DFT results

compound; space group; system; method; remark; E_form (EF at midgap) [eV]; lowest-formation-energy charge state at midgap [e]; defect formation energy at the valence band maximum (q = +1) [eV]
rhombohedral Bi2Te3; R-3m; interstitial Cu, with the pure elements as reservoirs; hybrid DFT (HSE06); "a lower state may be missing; not checked against measurements"; 0.19; 1; -0.23